DFT results

At the HSE06+TS level, ZrW$_2$O$_8$ (P-3m1) (scheme: MBD-FI, parts: layers) shows an exfoliation energy from HSE06 with the Tkatchenko–Scheffler correction of 41.2 meV/Å².
At the HSE06+TS (on r²SCAN+rVV10's structures) level, Bi$_3$B$_5$O$_{12}$ (Pnma) (scheme: MBD-FI, parts: layers) shows an exfoliation energy from HSE06 with the Tkatchenko–Scheffler correction of 65.16 meV/Å².
According to HSE06+TS (on r²SCAN+D4's structures), Li$_2$TeO$_3$ (C2/c) (scheme: MBD-FI, parts: layers) (remark: unreliable with an alkali metal) has an exfoliation energy from HSE06 with the Tkatchenko–Scheffler correction of 52.3 meV/Å².
At the HSE06+TS (on r²SCAN+rVV10's structures) level, CdI2-type MnI$_2$ (scheme: MBD-FI, parts: layers) shows an exfoliation energy from HSE06 with the Tkatchenko–Scheffler correction of 14.5 meV/Å².
At the HSE06+TS (on r²SCAN+rVV10's structures) level, brucite (Mg(OH)$_2$) (scheme: MBD-FI, parts: layers) shows an exfoliation energy from HSE06 with the Tkatchenko–Scheffler correction of 51.3 meV/Å².
At the HSE06+TS (on r²SCAN+D4's structures) level, LiAgCl$_4$ (C2/c) (scheme: MBD-FI, parts: layers) (remark: unreliable with an alkali metal) shows an exfoliation energy from HSE06 with the Tkatchenko–Scheffler correction of 16.1 meV/Å².
At the HSE06+TS level, 2H-MoTe2 (P63/mmc) (scheme: MBD-FI, parts: layers) shows an exfoliation energy from HSE06 with the Tkatchenko–Scheffler correction of 31.6 meV/Å².
At the HSE06+TS (on r²SCAN+D4's structures) level, 1T-HfS$_2$ (P-3m1) (scheme: MBD-FI, parts: layers) shows an exfoliation energy from HSE06 with the Tkatchenko–Scheffler correction of 27.0 meV/Å².
According to HSE06+TS (on r²SCAN+rVV10's structures), InSbSe (P21/m) (scheme: MBD-FI, parts: layers) has an exfoliation energy from HSE06 with the Tkatchenko–Scheffler correction of 24.7 meV/Å².
According to HSE06+TS (on r²SCAN+rVV10's structures), 1T-CrSe$_2$ (scheme: MBD-FI, parts: layers) has an exfoliation energy from HSE06 with the Tkatchenko–Scheffler correction of 36.7 meV/Å².
At the HSE06+TS (on r²SCAN+D4's structures) level, rhombohedral Sb$_2$Te$_3$ (R-3m) (scheme: MBD-FI, parts: layers) shows an exfoliation energy from HSE06 with the Tkatchenko–Scheffler correction of 16.9 meV/Å².
According to HSE06+TS (on r²SCAN+rVV10's structures), HfSe$_2$S (P2$_1$/m) (scheme: MBD-FI, parts: layers) has an exfoliation energy from HSE06 with the Tkatchenko–Scheffler correction of 25.7 meV/Å².
At the HSE06+TS (on r²SCAN+rVV10's structures) level, LiBiO$_2$ (Ibam) (scheme: MBD-FI, parts: layers) (remark: unreliable with an alkali metal) shows an exfoliation energy from HSE06 with the Tkatchenko–Scheffler correction of 39.4 meV/Å².
At the HSE06+TS (on r²SCAN+U+rVV10's structures) level, Mg$_4$NiO$_4$(OH)$_2$ (R-3m) (scheme: MBD-FI, parts: layers) shows an exfoliation energy from HSE06 with the Tkatchenko–Scheffler correction of 75.2 meV/Å².
At the HSE06+TS (on r²SCAN+rVV10's structures) level, smirnite (Bi$_2$O$_2$(TeO$_3$)) (scheme: MBD-FI, parts: layers) shows an exfoliation energy from HSE06 with the Tkatchenko–Scheffler correction of 29.99 meV/Å².
According to HSE06+TS (on r²SCAN+rVV10's structures), AlAsSe3 (Cmc21) (scheme: MBD-FI, parts: layers) has an exfoliation energy from HSE06 with the Tkatchenko–Scheffler correction of 18.8 meV/Å².